Computed values

Au2In4Bi (I4mm) by OFR2 (remark: doubtful: it includes the strain energy of another functional's geometry) -> formation enthalpy -0.04 eV/atom